DFT results

Task: estimate the r²SCAN+rVV10 result for a surface In atom (bonded to 5 O, and to S of the adsorbate; 0.8 Å below the adsorbate-free surface's top heavy atom; one of 2 alike) beside reacted H2S (split into SH (on In) and H (on O)) on pristine bixbyite-type In2O3(111) (surface coverage 0.56 nm⁻²) (remark: other products may be lower).
Answer: shortest bond length In-O 2.13 Å, longest bond length In-O 2.32 Å and bond length In-S (to the adsorbate) 2.68 Å